- villiaumite (NaF), +1% biaxial strain in the (001) plane: GW (G0W0@PBE) theoretical direct gap Eg,dir 10.77 eV [measured: unstrained NaF (Fm-3m): band gap = 12.0 eV (298 K, approximate value)]
- ordered CuIn0.5Al0.5O2 [P-3m1], +3.6% uniaxial strain along [1-100]: LDA theoretical direct gap Eg,dir 1.395 eV
- Sn2S3Se [P3m1]: GW (G0W0@PBEsol) theoretical direct gap Eg,dir 1.617 eV
- In2Ga3AlN6 (indium gallium aluminum nitride) [Pm], +1.5% biaxial strain in the (001) plane: HSE06@PBE theoretical direct gap Eg,dir 1.552 eV
- ordered Mg0.5Cd0.25Zn0.25O [P4/mmm], +3% biaxial strain in the (001) plane, other dimensions held: HSE06 theoretical direct gap Eg,dir 3.427 eV
- 3R-WS2 [R3m]: r2SCAN+D3(BJ) theoretical direct gap Eg,dir 1.978 eV [measured: smallest direct gap = 2.06 eV (3R, 77 K, A exciton transition energy, exciton binding not added)]
- ordered AlP0.25As0.5Sb0.25 [Pmm2]: GW (G0W0@PBE) theoretical direct gap Eg,dir 1.411 eV
- Zr3GeO8 [C2/m]: PBE0@PBE theoretical direct gap Eg,dir 4.838 eV